Simulation summary

compound  method  Sn-S distance (centre to ligand) [Å]  intrinsic atomic orbital charge on the central Sn [e]  Bader charge on the central Sn [e]
gaseous Sn(SMe)4  PBE0-D3(BJ)  2.393  0.89  1.59